Calculations on O hopping along Si²⁺-O-Si³⁺ at a Si(111)/SiO2 interface, model A (across 12: Si-O-Si 135°) with PET-MAD (a learned potential) yield a net energy change on hopping of -0.000122 eV and a migration barrier of 1.02 eV. Calculations on the S diffusion step along O-Si⁴⁺-O (site 128, θ(Si-O-Si) = 166°, 131°) in an amorphous SiO2 network with a VO defect with PET-MAD (a learned potential) yield a net energy change on hopping of -0.253 eV and a migration barrier of 1.97 eV. Calculations on B hopping along Si³⁺-Si³⁺-O at a Si(001)/SiO2 interface, model B (entry 68: Si-Si 2.26 Å, Si-O-Si 167°) with charge +1 with HSE yield a net energy change on hopping of -2.31 eV and a migration barrier of 1.34 eV. Calculations on Si hopping along O-Si⁴⁺-O in amorphous SiO2, model C (around 33: Si-O-Si 126° and 155°) with r2SCAN (CP2K, on a learned potential's structure) yield a net energy change on hopping of -0.365 eV and a migration barrier of 2.64 eV. With PET-MAD (a learned potential), we obtain for C hopping along O-Si⁴⁺-O at a Si(110)/SiO2 interface, model A (around 8: Si-O-Si 129° and 153°) at +4.6% strain a net energy change on hopping of -0.627 eV and a migration barrier of 1.67 eV.